Computed values

- orthorhombic CaGe2O5, Ga dopant on a Ge site (Ga_Ge) (5-fold site), 1 out of 8: r2SCAN net spin moment of the cell 1 μB, largest spin moment on one atom 0.240 μB
- ordered Ga0.5Al0.5As in P-3m1, No. 164: optB88-vdW density of states within about 0.4 eV of the Fermi level 0.379 states/eV per atom
- HfTi2GeO8 in Pm, No. 6, neutral interstitial H (H_i), simulation box of 24 atoms: PBEsol+SOC largest orbital moment on one atom, in size 0.005 μB
- HfCo4Zn8 in C2/m, No. 12, neutral Co on the Zn site (Co_Zn) (12-fold site), simulation box of 26 atoms: PBEsol+DMFT largest lasting moment of a d shell in the paramagnet 0.680 μB, largest instantaneous moment of a d shell 1.523 μB
- Nb2Co7 in C2/m, No. 12, (001)-oriented surface, 17.5 Å slab: BEEF-vdW magnetic moment 0.74 μB per atom
- Ca2Ga2O5 in Ima2, No. 46, Ge dopant on an O site (Ge_O) (4-fold site), 1 out of 20: LDA net spin moment of the cell 2 μB, largest spin moment on one atom 0.991 μB
- InGeBr3 in P-1, No. 2, neutral missing Ge atom (v_Ge), 30-atom cell, chemical potentials of the pure elements: HSE06 (remark: doubtful: it includes the strain energy of another functional's geometry) formation energy -0.63 eV
- LaAuOS in Cmme, No. 67, neutral Au self-interstitial (Au_i), simulation box of 32 atoms: r2SCAN largest shift of a host atom 0.902 Å